Simulation summary

r²SCAN predicts that an O vacancy with added F near the interface of amorphous HfO2 on amorphous InGa3Zn2O8 (0.2 Å into the amorphous HfO2 from interface 1) (remark: one site in one model; shallow levels aren't counted) has a thermodynamically stable charge state for all Fermi levels in the gap of amorphous InGa3Zn2O8 of 1 e.